DFT results

r²SCAN with semicore states predicts that an O atom (bonded to 1 In and 3 Zn at 1.99 to 2.10 Å) in amorphous oxide of In and Zn in the atomic ratio 1:1 (non-defective cell, melt-quench realization 7) (remark: such values missed their lab check; a learned potential made the glass; the sign means little, as η is near 1) has a ¹⁷O quadrupole coupling C_Q (eQV_zz/h) of 2.78 MHz.

HSE06 on r²SCAN geometries gives an O atom (bonded to 4 Zn; 3.09 Å from the defect) at an O vacancy holding one H (charge +1; as H on metal; the missing O was bonded to 4 Zn; nearest metals Zn at 1.8 Å, Zn at 1.9 Å, Zn at 2.6 Å, Zn at 2.7 Å and Zn at 3.1 Å) in amorphous oxide of Ga and Zn in the atomic ratio 1:5 (remark: such values missed their lab check; a learned potential made the glass) a ¹⁷O quadrupole coupling C_Q (eQV_zz/h) of -2.80 MHz.